CsRbH2S2 (Pm) (+1.5% biaxial strain in the (100) plane) was studied in HSE06 hybrid DFT, where its lowest optical phonon at the zone centre (negative if imaginary) equals 33.45 cm⁻¹.
Within PET-OMat-S (machine-learned potential), HfPtNiZn (F-43m) is found to have a lowest optical phonon at the zone centre (negative if imaginary) of 95.09 cm⁻¹.